{"formula": "stannite-type Cu2ZnSiS4", "xc": "LDA", "hole eff. mass (directional harmonic avg.) [m_e]": 0.468}